When AsSb2Sn6Te3 [#12] is calculated with r2SCAN+rVV10 (remark: metallic, and in good metals electrons carry most of the heat), the ratio of bulk to shear moduli (K/G) is 2.62, the longitudinal sound velocity is 3.49 km s⁻¹, the transverse elastic wave velocity vt is 1.76 km s⁻¹, the Debye sound velocity vD is 1.97 km s⁻¹, the θD is 191 K and the κph,min is 0.41 W m⁻¹ K⁻¹.
We ran DFT-r2SCAN on MgN4Ti3 [#65] (remark: metallic, and in good metals electrons carry most of the heat) and found that its ratio of bulk to shear moduli (K/G) is 1.31, its longitudinal sound velocity is 10.4 km s⁻¹, its transverse elastic wave velocity vt is 6.41 km s⁻¹, its Debye sound velocity vD is 7.07 km s⁻¹, its θD is 993 K and its κph,min is 2.9 W m⁻¹ K⁻¹.
We ran DFT-r2SCAN on Ti4Ru5In [P4/mmm] (remark: metallic, and in good metals electrons carry most of the heat) and found that its ratio of bulk to shear moduli (K/G) is 2.00, its longitudinal sound velocity is 6.32 km s⁻¹, its transverse elastic wave velocity vt is 3.46 km s⁻¹, its Debye sound velocity vD is 3.86 km s⁻¹, its θD is 468 K and its κph,min is 1.2 W m⁻¹ K⁻¹.
We ran DFT-r2SCAN on MoNi9Zn2 [#123] (remark: metallic, and in good metals electrons carry most of the heat) and found that its ratio of bulk to shear moduli (K/G) is 2.13, its longitudinal sound velocity is 6.06 km s⁻¹, its transverse elastic wave velocity vt is 3.26 km s⁻¹, its Debye sound velocity vD is 3.64 km s⁻¹, its θD is 484 K and its κph,min is 1.4 W m⁻¹ K⁻¹.